First-principles data

Task: estimate the CHGNet 0.3.0 (machine-learned potential) result for Ti₄Co₇Ni [P2/m] (at 20 GPa) (remark: without LO-TO splitting).
Answer: ω_max(Γ) 431 1/cm

Q: What does PET-OMAD-S (machine-learned potential) give for Sc₂HfSnC [P4/mmm]?
A: The single-crystal elastic constant C44 is 64.94 GPa, the Poisson's ratio νH in the Hill approximation is 0.230, the longitudinal wave velocity of the polycrystalline aggregate is 5.406 km s⁻¹, the polycrystalline transverse sound velocity is 3.202 km s⁻¹ and the ΘD (elastic) is 404.0 K.

Task: estimate the MACE-MPA-0 (machine-learned potential) result for ordered GeS₀.₂Se₀.₈ [I4/mmm].
Answer: V/N 22.2 Å^3/atom

Task: estimate the PET-OMat-S (machine-learned potential) result for Cs₅CuO₂Te [P4/mmm] (remark: without LO-TO splitting).
Answer: ω_max(Γ) 579 1/cm

Q: What does DFT-r2SCAN give for ordered In₀.₂Ga₀.₈Sb [I-4m2]?
A: The formation energy per atom is -0.22 eV per atom.

Q: What does DFT (LDA) give for Ba2TaSnO6 [P4/mmm] (at 12 GPa)?
A: The calculated band-gap energy is 0.00 eV.

Task: estimate the rev-vdW-DF2 result for SrSn₂N₂ [R-3m].
Answer: directional harmonic mean hole mass ⟨1/mh*⟩⁻¹ 0.259 m0, G_VRH 26.65 GPa, Hill Young's modulus EH 65.92 GPa, single-crystal elastic constant C11 133.2 GPa and single-crystal elastic constant C12 44.17 GPa

Q: What does DFT-r2SCAN give for Sn₂SiC [P3m1]?
A: The formation energy per atom is 0.50 eV per atom.

Experiment gives unstrained GaAs (F-43m) a band gap of 1.42 eV (298 K, direct).
Task: estimate the DFT-HSE06 result for GaAs [P4₂/mnm] (+2.4% biaxial strain in the (001) plane).
Answer: calculated band-gap energy 1.00 eV

Task: estimate the DFT-HSE06 result for ScHfTi₄ [P-6].
Answer: calculated band-gap energy 0.00 eV

Q: What does SevenNet-0 (machine-learned potential) give for HfZrCuIn [I4/mmm] (at 15 GPa)?
A: The min. optical phonon freq. at Γ (imag. as negative) is 71.53 1/cm.

Q: What does SevenNet-0 (machine-learned potential) give for MgGeP2 [I-42d]?
A: The min. optical phonon freq. at Γ (imag. as negative) is 103.4 1/cm.